Calculated properties

crystal; symmetry; system; experimental value; functional; remark; electron work function [eV]
rhombohedral Bi; R-3m; (0001) surface, 15.5 Å film; Bi (R-3m): work function 4.4 eV (average over several experimental determinations); PBEsol+SOC; -; 3.97
TaW3; R-3m; (0001) facet, film 3.7 angstroms in thickness; -; PBE; -; 4.09
TiVSi4; F222; (110) facet, film 6.1 angstroms in thickness; -; PBE; -; 4.22
HfTi2N3; Immm; (001) facet, film 4.6 angstroms in thickness; -; PBEsol; -; 3.52
ReSTe; F-43m; (001) facet, film 5.1 angstroms in thickness; -; PBE; -; 4.76
CdI2-type RhTe2; -; (10-10) facet, film 13.5 angstroms in thickness; -; PBE; -; 4.64
4H-Ag; P63/mmc; (0001) surface, 11.7 Å film; Ag (Fm-3m): work function 4.74 eV; PBEsol; -; 4.56
Fe2B; I4/mcm; (101) facet, film 4.8 angstroms in thickness; Fe2B (I4/mcm): work function 3.3 eV; LDA; -; 4.33
ordered Hf0.5Ti0.5Si; Pmn21; (100) facet, film 5.5 angstroms in thickness; -; PBE; -; 3.93
Pd5PtGe3; Amm2; (010) facet, film 17.3 angstroms in thickness; -; PBEsol; -; 4.77
YNi2Si2; I4/mmm; (100) facet, film 5.9 angstroms in thickness; -; PBEsol; -; 4.19
MoCo2B4; Immm; (001) surface, 12.4 Å film; -; PBE; -; 5.00
As; Cmce; two-dimensional structure, 3 ML; As (R-3m): work function 3.75 eV (flagged relatively uncertain, photoemission); LDA; -; 4.44
Co2GeSi; P21; (001) surface, 9.0 Å film; -; PBEsol; -; 4.59
SrFe2As2; I4/mmm; (101) facet, film 7.5 angstroms in thickness; -; PBE; doubtful; 3.45
tetragonal WSi2; -; (001) facet, film 3.9 angstroms in thickness; WSi2 (I4/mmm): work function 4.62 eV; LDA; -; 4.64
TiNbO4; Cmmm; (100) facet, film 9.9 angstroms in thickness; -; PBEsol; -; 4.80
NiCu5; Cmmm; (010) facet, film 21.2 angstroms in thickness; -; PBEsol; -; 4.79
FeRh; -; (110) film, about 10 Å thick, with In for the outermost Fe; -; PBE; -; 4.30
Mo; -; film with its surfaces parallel to the (001) planes, ≈8-Å-thick layer; -; PBE; -; 3.94
Fe3Co2; -; film with its surfaces parallel to the (0001) planes, around 8 Å thick, {111} surface in the parent cubic setting; -; LDA; -; 4.64
NbWMo2S8; Pm; two-dimensional structure, 1 layer thick; -; r²SCAN; -; 5.98
AlBNP; Cm; (010) facet, film 4.6 angstroms in thickness; -; PBEsol; -; 4.38
CaZn2Si2; Imm2; (100) surface, 4.1 Å film; -; PBE+D3(BJ); -; 3.90